DFT results

crystal  space group  case  theory  result  measured
tetragonal Sr2CoO2Cl2  I4/mmm, #139  -  optB86b-vdW  net spin moment 0.32 μB per atom  -
SrCaAg2Ga2  P-3m1  -  PBEsol  single-crystal elastic constant C33 49.56 GPa; single-crystal elastic constant C44 21.38 GPa; polycrystalline Poisson's ratio ν (Hill average) 0.299; longitudinal wave velocity of the polycrystalline aggregate 3.695 km s⁻¹; aggregate shear-wave velocity V_S 1.977 km s⁻¹; Debye temperature Θ_D from the average sound velocity 230.9 K  -
tetragonal BaZrO3  I4/mcm, #140  -  r2SCAN  static dielectric constant κ 52.0  BaZrO3 (perovskite, Pm-3m): static permittivity = 40 (ceramic)
zinc-blende CdSe  -  -3% (111) biaxial strain  bond-order (force field)  E(ε) − E(0) 16.70 meV atom⁻¹; average in-plane stress (tensile positive) -3.399 GPa  -